{"compound": "CaPtPb2O6", "space_group": "Cmmm", "system": "pressure: 7.5 GPa", "method": "r2SCAN meta-GGA", "lattice constant a [Å]": 7.466, "length of lattice vector b [Å]": 10.54, "lattice parameter c [Å]": 3.408, "volumetric mass density [g/cm³]": 9.234, "mean NN distance [Å]": 2.076, "minimum first-shell distance around Pb [Å]": 2.136}
{"compound": "TiRh4Pt", "space_group": "F-43m", "method": "DFT (PBEsol)", "compression modulus [GPa]": 245}
{"compound": "RbMgAsCl6", "space_group": "P312", "method": "r2SCAN+rVV10", "formation enthalpy [eV atom⁻¹]": -1.62}
{"compound": "Sr4TeSI2", "space_group": "P2/m", "method": "HSE06 hybrid DFT", "computed band gap [eV]": 0.00}
{"compound": "LiLaTe2", "space_group": "P3m1", "system": "using the LiYTe2 cell parameters", "method": "HSE06 hybrid DFT", "computed lowest direct bandgap [eV]": 2.261}
{"compound": "HfSeTe", "space_group": "P3m1", "system": "pressure: 1.5 GPa", "method": "r2SCAN+rVV10", "lattice constant a [Å]": 3.826, "lattice parameter c [Å]": 6.336, "volumetric mass density [g/cm³]": 7.959, "mean NN distance [Å]": 2.728, "minimum first-shell distance around Hf [Å]": 2.657, "longest Hf–neighbour distance in the first coordination sphere [Å]": 2.870}
{"compound": "IrCuAl2", "space_group": "Fm-3m", "method": "HISS", "volume per atom [A^3/atom]": 13.2}
{"compound": "Ta2NbB6", "space_group": "P6/mmm", "method": "DFT (PBEsol)", "formation enthalpy [eV atom⁻¹]": -0.74}